Simulation summary

the gas-phase reaction B(NEtMe)3 → B(NEtMe)2 + NEtMe by PBE0-D3(BJ) => B-N distance to the leaving ligand in the reactant 1.437 Å, total Wiberg-Mayer bond order to the leaving ligand 1.12, relaxed force constant of the bond that breaks 522 N/m, Bader charge on the leaving ligand in the reactant -0.75 e, electronic dissociation energy to unrelaxed fragments 479 kJ/mol
the gas-phase reaction BCl(NH2)2 → BCl(NH2) + NH2 by PBE0-D3(BJ) => B-N distance to the leaving ligand in the reactant 1.404 Å, total Wiberg-Mayer bond order to the leaving ligand 1.23, relaxed force constant of the bond that breaks 628 N/m, Bader charge on the leaving ligand in the reactant -0.74 e, electronic dissociation energy to unrelaxed fragments 557 kJ/mol
gas-phase reaction BMe2(NHMe) → BMe2 + NHMe by PBE0-D3(BJ) => B-N distance to the leaving ligand in the reactant 1.399 Å, total Wiberg-Mayer bond order to the leaving ligand 1.36, relaxed force constant of the bond that breaks 633 N/m, Bader charge on the leaving ligand in the reactant -0.72 e, electronic dissociation energy to unrelaxed fragments 562 kJ/mol